Calculated properties

interstitial In near the a-SiO<sub>2</sub>/a-InGaZnO<sub>4</sub> interface in structure model 2, 5.1 Å into the amorphous InGaZnO4 from interface 1, bonded to 5 O at charge +3 / r2SCAN (remark: one site in one model; shallow levels aren't counted; includes a wider rearrangement of the stack; the defect moves or rebonds away from this site) / stable charge across the gap of amorphous InGaZnO4: 3 e